At the RPBE ΔSCF on r2SCAN+rVV10 geometries level, a C atom (in C4H11OSi; bonded to 3 H and C) of reacted SiMe3(OEt) (split into C4H11OSi (on Ru) and CH3 (on Ru)) on bare Ru(0001) surface (coverage 0.99 per nm²) (remark: not checked against measurements; other products may be lower; the hole is probably overscreened in this small cell; a charge-transfer final state, so the main line may lie higher) shows a core-level C 1s binding-energy shift (relative to C bonded to 3 H and C in gaseous SiMe3(OEt), after adding the adsorbate-free surface's work function) of -0.70 eV. At the RPBE ΔSCF on r2SCAN+rVV10 geometries level, a C atom (in C4H10AlO; bonded to 3 H and Al) of reacted AlMe2(OiPr) (split into C4H10AlO (on Al and Ru) and CH3 (on Ru)) on pristine RuAl(110) (coverage 1.00 per nm²) (remark: not checked against measurements; other products may be lower; the hole is probably overscreened in this small cell) shows a C 1s binding energy plus adsorbate-free surface work function, minus the 1s binding energy of C bonded to 3 H and Al in gaseous dimethylaluminium isopropoxide of -1.35 eV.